| Crystal | Symmetry | Case | Theory | Remark | Result |
|---|---|---|---|---|---|
| ZnO in the NaCl (B1) structure containing 4.17% beryllium on the metal sites | - | unstressed, disorder represented by a single Zn46Be2O48 quasirandom cell | r²SCAN+rVV10 | - | average volume per cation 19.18 Å^3 |
| cubic BAs | F-43m | interstitial H, in its lowest form at each charge | DD-r²SCAN | not checked against measurements | defect relaxation volume in charge state +1 at E_F = E_VBM 8.0 Å^3; relaxation volume ΔV_rel of the +1 charge state, Fermi energy at the conduction band edge 6.9 Å^3; min. slope of formation energy vs. (001) biaxial tensile strain across orientational variants of the defect, q = +1, E_F = VBM -114 meV/%; (dE_f/dε_∥)_max over orientations, (001) biaxial strain, tension positive, q = +1, E_F = E_VBM -109 meV/%; strain derivative of the defect formation energy for uniaxial stress along [110] (tensile strain positive), charge state +1, E_F at the VBM, minimum over defect orientations -86 meV/%; max ∂E_form/∂ε for [110] uniaxial stress, tension positive, maximum taken over orientations, charge state q = +1, ε_F = VBM -25 meV/% |
| W(NtBu)2(NMe2)2 adsorbed on bare Co(0001) | - | molecular adsorbate, areal density 0.68 nm⁻² | vdW-DF2 | the same calculation in r2SCAN+rVV10 missed its lab check | ΔE_ads (negative means binding) -0.78 eV |
| gaseous SnCl4(SMe2) | - | name: tetrachloro(dimethyl sulfide)tin | PBE0-D3(BJ)//ωB97X-D3(BJ) | not checked against measurements | vertical ionization energy 9.81 eV; adiabatic ionization potential (cation consists of loosely bound fragments) 8.56 eV; vertical EA 1.17 eV; EA_adiab 2.30 eV; vertical detachment energy of the anion 3.19 eV |
| reaction Rh(EtCp)(chd)(g) + 9/4 CH3OH(g) → Rh(s) + 13/2 C2H4(g) + 9/4 CO(g) | - | chd: 1,3-cyclohexadiene | rev-vdW-DF2 | this method missed its lab check, putting depositions too far uphill | ΔE_elec of reaction 5.14 eV; Gibbs free energy change at 200 °C for gaseous reactants and products each at 1 bar 0.19 eV; Gibbs free energy change at 300 °C for gaseous reactants and products each at 1 bar -0.72 eV; Gibbs free energy change at 400 °C for gaseous reactants and products each at 1 bar -1.62 eV |
| the gas-phase ligand exchange ScCl3 + SiH2Cl2 → ScHCl2 + SiHCl3 | - | - | PW6B95-D3(BJ)//ωB97X-D3(BJ) | not checked against measurements | enthalpy change from reactants to products at 298 K 128.4 kJ/mol |
| intermetallic SrGaSn | P63/mmc | cell and coordinates from the r²SCAN meta-GGA | LAK + Boltzmann transport with a constant relaxation time | the same calculation in r2SCAN missed its lab check on Hall coefficients for a constant mean free path; so anisotropic that a polycrystal's value can lie far from the mean | ordinary Hall coefficient for B ∥ a and ω_cτ ≪ 1 at 295 K (R_H < 0 for electrons) -4.80 ×10⁻¹⁰ m³/C; low-field ordinary Hall coefficient R_H at 295 K for B ∥ c 13.9 ×10⁻¹⁰ m³/C; ordinary Hall effect (OHE) coefficient averaged over orientations at 295 K (weak field, negative for electrons) 1.43 ×10⁻¹⁰ m³/C |
| SiC | F-43m | interstitial He atom at an intrinsic stacking fault (ISF) on (111), defect charge of 0 | r²SCAN (VASP) | not checked against measurements | segregation energy at the lowest-energy site in the fault (negative = bound) -0.577 eV |
| C2H5 adsorbed on hydroxylated α-Al2O3(0001), with 15.3 bridging OH per nm² | - | coverage 0.73 per nm², intact | r²SCAN+rVV10 | - | net Bader charge of the adsorbate 0.02 e; vacuum energy level shift on adsorption -0.05 eV; absolute value of the Hirshfeld magnetic moment on the adsorbate 0.94 μ_B |
| Br-atom loss on electron ionization of gaseous SiOFBr (products: SiOF⁺ + Br + 2 e⁻) | - | - | ωB97M-V//ωB97X-D3(BJ) | not checked against measurements | thermochemical threshold E_th(0 K) 13.68 eV |
| reaction 3/2 [NiCl2]2(g) + SiCl4(g) + 5 H2(g) → Ni3Si(s) + 10 HCl(g) | - | - | r²SCAN+rVV10//rev-vdW-DF2 | this method missed its lab check, putting depositions too far uphill | ΔE_elec of reaction -0.19 eV; Gibbs free energy change at 200 °C for gaseous reactants and products each at 1 bar -1.52 eV; Gibbs free energy change at 300 °C for gaseous reactants and products each at 1 bar -1.81 eV; Gibbs free energy change at 400 °C for gaseous reactants and products each at 1 bar -2.09 eV |
| aqueous conversion of C5H8O2 (singlet, protonated at C) to C5H8O2 (singlet, closed by a hydrogen bond from an acidic OH to another of its oxygens, protonated at carbonyl O) | - | ligand, in any protonation state: acetylacetonate | ωB97M-V/SMD//B3LYP-D4 with 12 explicit outer waters and a learned potential's vibrations | not checked against measurements; unsure by about 10 kJ/mol | standard Gibbs energy difference (products − reactants) at 25 °C 12.0 kJ/mol |
| free-standing Hf0.5Zr0.5O2 slab (parent phase: tetragonal P42/nmc, orientation: (101), cation layers: 5) | - | hkl for a 3.6 × 3.6 × 5.2 Å cell, Hf/Zr planes alternating, 2 × (O → NH) per face per 45 Å² | r²SCAN+rVV10 | not checked against measurements; sensitive to the arrangement of H | cation layer 1 effective coordination number (layers numbered from the higher-vacuum-level side) 6.2; cation layer 2 effective coordination number (layers numbered from the higher-vacuum-level side) 7.0; cation layer 3 effective coordination number (layers numbered from the higher-vacuum-level side) 6.9; cation layer 4 effective coordination number (layers numbered from the higher-vacuum-level side) 7.0; cation layer 5 effective coordination number (layers numbered from the higher-vacuum-level side) 6.2 |
| a-SiO2 with an OH site density of 4.1 sites/nm² | - | reaction [CHO2]* + Ru(EtCp)2 → EtCp* + [CHO2]Ru(EtCp) (Ru(EtCp)2 = bis(ethylcyclopentadienyl)ruthenium) at a full inhibitor layer of HCOOH (bound by HCOOH + OH* → CHO2* + H2O; 4.1 per nm²), lateral cell area 1.45 nm², under 10 Pa of gas | transition-state theory on HSE06-D3(BJ)//r²SCAN+rVV10 | not checked against measurements; from a constrained structure, not a true saddle; one patch of a glass that a learned potential made; the slab has a lower form; with estimated vibrations | Arrhenius activation energy of the reaction from the adsorbed state at 250 °C 3.73 eV; lg(k/s⁻¹) for the reaction starting from the adsorbed state, 250 °C -24.9; log10 of the backward rate constant (s⁻¹) at 250 °C 1.3; log10 γ (γ = reaction probability per collision) at 250 °C -35.7 |
| gaseous Ru(dmpd)2 | - | name: bis(2,4-dimethylpentadienyl)ruthenium | ωB97M-V//ωB97X-D3(BJ) | the ion is at best metastable | Ru 4d character of the excess-electron orbital in the rearranged anion 50 %; C 2p character of the excess-electron orbital in the rearranged anion 35 %; Ru 5s character of the excess-electron orbital in the rearranged anion 8 %; excess-electron orbital RMS radius, rearranged anion 1.9 angstrom |
| a-In-Zn-O (cation ratio In:Zn = 1:3) | - | O atom (bonded to 4 Zn; 3.87 Å from the defect) at an O vacancy holding two H (charge +2; as one H on metal and a hydroxyl; the missing O was bonded to 2 In and 2 Zn; nearest metals Zn at 1.8 Å, Zn at 2.3 Å, In at 2.5 Å, In at 2.6 Å and Zn at 2.8 Å) | HSE06 on r²SCAN geometries | such values missed their lab check; a learned potential made the glass | C_Q (e²qQ/h) of ¹⁷O -1.85 MHz |